DFT results

Within rVV10, Ag2BrCl3 (Pm, #6) is found to have a bulk modulus B0 of 26 GPa.